Computed values

Crystal & Case & Method & Remark & Result \\
\hline
amorphous InGaZnO4 of low density (5.24 g/cm³) & O atom (bonded to 3 Ga at 1.87 to 1.91 Å), defect-free, quenched sample 4 & r²SCAN with semicore states & such values missed their lab check; a learned potential made the glass & ¹⁷O quadrupolar coupling constant C_Q 5.70 MHz \\
amorphous In-Ga-Zn oxide (In:Ga:Zn = 3:1:2) & O atom (bonded to 2 In, 1 Ga and 1 Zn; 3.93 Å from the defect) at an O vacancy (charge 0; the missing O was bonded to 2 In, 1 Ga and 1 Zn; nearest metals Ga at 1.5 Å, In at 1.9 Å, Zn at 2.0 Å, In at 2.6 Å and Ga at 3.0 Å) & r2SCAN & such values missed their lab check; a learned potential made the glass & ¹⁷O quadrupolar coupling constant C_Q 1.56 MHz; electric field gradient asymmetry parameter 0.46 \\